Computed values

Crystal & Case & Functional & Remark & Result \\
\hline
α-cristobalite SiO2(101) with 4.9 Si-H per nm² & O atom (in C5H9O2; bonded to C, and to Si of the surface; accepting an H bond from O) of reacted acetylacetone (enol) (turned into C5H9O2 (with H from the slab, on Si)), coverage 0.61 per nm² & HSE06 ΔSCF on r2SCAN+rVV10 geometries & its lab check passed, but had no case like this; other products may be lower & O 1s binding energy (referenced to the vacuum level of the adsorbate-free surface, calibrated to one measured line) 537.53 eV; binding energy offset of the oxygen 1s photoemission peak from the substrate's own peak -0.10 eV \\
Ru(0001), with a quarter layer of O in hcp hollows (2×2) & Cl atom (bonded to S; one of 2 alike) of intact adsorbed SOCl2, coverage 0.99 per nm² & RPBE ΔSCF on r2SCAN+rVV10 geometries & not checked against measurements; at best metastable, as a reacted form is lower & ΔBE(Cl 2p3/2) vs. Cl bonded to S in SOCl2(g) (adsorbate-free surface work function Φ added) -3.03 eV \\